| Crystal | Symmetry | Case | Theory | Remark | Result |
|---|---|---|---|---|---|
| monoclinic At3 Cd1 | C2, No. 5 | neutral At vacancy defect (site 1 of 4), 32-atom simulation cell | LDA | - | total magnetic moment per cell 1 μB; highest spin moment of any atom 0.254 μB |
| rhombohedral KNbO3 | R3m | In substituting for Nb, 1 in 7 | r2SCAN-L | doubtful | total magnetic moment per cell 2 μB |